We ran hybrid DFT (HSE06) on the (001) Hf2NiRuSb2 surface in I-42d (outermost layer Ni (out of NiRu), subsurface Hf2Sb2, from the bulk band edges) and found that its electron affinity is 3.5 eV.
When the (001) SrGa2Se4 surface in Cccm (outermost layer half a layer of Sr, subsurface Se, from the bulk band edges) is calculated with hybrid DFT (HSE06), the electron affinity is 2.0 eV.
We ran hybrid DFT (HSE06) on the (011) surface of BaZn2(BO3)2 in P212121 (ending in Zn over BO4, from the bulk band edges) and found that its electron affinity is 1.9 eV.
We ran hybrid DFT (HSE06) on the (103) surface of La2Mn2O3Se2 in I4/mmm (ending in half a plane of MnO over Se, from the bulk band edges) and found that its electron affinity is 2.2 eV.